DFT results

We ran r2SCAN + SOC on holes in tetragonal AgCuIn2Te4 (space group #121) (remark: The undoped crystal's own electrons and holes change the coefficient by 10 μV/K or more up to 10¹⁸ per cm³ at 300 K, up to 10¹⁹ at 600 K and up to 10²⁰ at 900 K, and the second set's often at heavier doping and lower temperature too. Those values, of which some even have their sign reversed, hang on the gap, and on giving electrons and holes the same relaxation time. r2SCAN usually makes a gap too narrow. HSE06 gives these bands a gap of 0.52 eV) and found that its maximum PF/τ at 600 K with a Seebeck coefficient of at least 100 μV/K in magnitude is 15 ×10¹⁰ W/(m K² s) and its maximum PF/τ at 900 K with a Seebeck coefficient of at least 100 μV/K in magnitude is 32 ×10¹⁰ W/(m K² s).
When electrons in orthorhombic La2S3 (space group #62) is calculated with HSE06 + SOC, the peak relaxation-time-normalized power factor at room temperature is 2.7 ×10¹⁰ W/(m K² s), the peak relaxation-time-normalized power factor at 600 K is 7.3 ×10¹⁰ W/(m K² s) and the peak relaxation-time-normalized power factor at 900 K is 12 ×10¹⁰ W/(m K² s).